Computed values

crystal	space group	functional	minimum distance from Ge to its nearest neighbors [Å]	d_max from Ge to its first coordination shell [Å]
Ge3Si3N8	No. 6	PBE	1.823	1.870